Calculated properties

Within HSEsol, a neutral Ca interstitial in Ca6Mg2N [Fm-3m] (36-atom cell) is found to have an electronic density of states near the Fermi level (within about 0.4 eV) of 0.614 states/eV per atom. Within HSE06, a Bi_V center in a sheet of VPdTe4 (on 1 of 6 sublattice sites) is found to have an electronic density of states near the Fermi level (within about 0.4 eV) of 0.215 states/eV per atom, a near-EF spin polarization of -18.06 %, a net spin magnetisation per cell of 3.99 μ_B and a highest spin magnetic moment among all atomic sites of 1.486 μ_B. A neutral Te vacancy (site 1 of 2) in La6Bi2AsTe3 [P-1] (36-atom cell) was studied in PBEsol, where its electronic density of states near the Fermi level (within about 0.4 eV) equals 0.542 states/eV per atom. Within LDA, Mn3Ir2Pt10Ga [Pmm2] (far pair) is found to have an electronic density of states near the Fermi level (within about 0.4 eV) of 0.855 states/eV per atom, a near-EF spin polarization of 37.34 %, a net spin magnetisation per cell of 11.2 μ_B and a highest spin magnetic moment among all atomic sites of 3.401 μ_B. Within r2SCAN+SOC, monoclinic Mg4CuIn [C2/c] is found to have an electronic density of states near the Fermi level (within about 0.4 eV) of 0.353 states/eV per atom. Within WC, orthorhombic WAlO4 [Cmmm] is found to have an electronic density of states near the Fermi level (within about 0.4 eV) of 0.203 states/eV per atom. A Zn_Pt center (site 2 of 4) in tetragonal Zr2NbPt9 [P4/mmm] (on 1 of 18 sublattice sites) was studied in r2SCAN+rVV10 (remark: doubtful: the average over energy may be far from the value at the Fermi level itself, and can even change the other way), where its electronic density of states near the Fermi level (within about 0.4 eV) equals 0.747 states/eV per atom. Within AM05, monoclinic TiSi [C2/c] is found to have an electronic density of states near the Fermi level (within about 0.4 eV) of 0.469 states/eV per atom. orthorhombic TaV5W6 [Immm] was studied in HSE06, where its electronic density of states near the Fermi level (within about 0.4 eV) equals 0.718 states/eV per atom. rhombohedral Mn2Fe3Ge3 [R-3m] was studied in TM (remark: doubtful), where its electronic density of states near the Fermi level (within about 0.4 eV) equals 0.591 states/eV per atom, its near-EF spin polarization equals 35.34 % and its highest spin magnetic moment among all atomic sites equals 2.423 μ_B. hexagonal Zr5InPb3 [P63/mcm] was studied in optPBE-vdW, where its electronic density of states near the Fermi level (within about 0.4 eV) equals 0.709 states/eV per atom. Within vdW-DF2, D022 NbAl3 is found to have an electronic density of states near the Fermi level (within about 0.4 eV) of 0.189 states/eV per atom. A15 Nb3Si [Pm-3n] was studied in HSE12s, where its electronic density of states near the Fermi level (within about 0.4 eV) equals 0.909 states/eV per atom. Within PBEsol, a Pb_Ti center in MAX-phase Ti2GaN (25% Pb doping) is found to have an electronic density of states near the Fermi level (within about 0.4 eV) of 0.462 states/eV per atom. rhombohedral Pt4Ag [R-3m] was studied in PBEsol, where its electronic density of states near the Fermi level (within about 0.4 eV) equals 1.210 states/eV per atom. Mo2AsS2 [P-1] was studied in LDA, where its electronic density of states near the Fermi level (within about 0.4 eV) equals 0.384 states/eV per atom. A Sc_Zr center (site 2 of 2) in trigonal HfZr2TiN4 [P3m1] (on 1 of 8 sublattice sites) was studied in r²SCAN, where its electronic density of states near the Fermi level (within about 0.4 eV) equals 0.265 states/eV per atom. An Ir_Pt center (4-fold site) in orthorhombic Y2Pt3CuGe4 [C222] (on 1 of 9 sublattice sites) was studied in PBEsol, where its electronic density of states near the Fermi level (within about 0.4 eV) equals 0.456 states/eV per atom. Within r²SCAN, rhombohedral Ba2RhCu2 [R-3m] is found to have an electronic density of states near the Fermi level (within about 0.4 eV) of 0.761 states/eV per atom. Within vdW-DF-C09, γ-TiAl [P4/mmm] is found to have an electronic density of states near the Fermi level (within about 0.4 eV) of 0.894 states/eV per atom. tetragonal Ta5VPt2 [P-4m2] was studied in SCAN+rVV10, where its electronic density of states near the Fermi level (within about 0.4 eV) equals 0.842 states/eV per atom, its near-EF spin polarization equals 11.88 % and its highest spin magnetic moment among all atomic sites equals 1.071 μ_B. Within HSE12s, a neutral Ti vacancy (site 3 of 3) in RbTi5Se8 [C2/m] (28-atom cell) is found to have an electronic density of states near the Fermi level (within about 0.4 eV) of 0.330 states/eV per atom. tetragonal Sr2MgAu4Si3 [P-4m2] was studied in HSE06, where its electronic density of states near the Fermi level (within about 0.4 eV) equals 0.317 states/eV per atom. Within r²SCAN, a Ni_Cu center (site 1 of 5) in trigonal AuCu5Sn3Bi3 [P3m1] (on 1 of 15 sublattice sites) is found to have an electronic density of states near the Fermi level (within about 0.4 eV) of 0.392 states/eV per atom.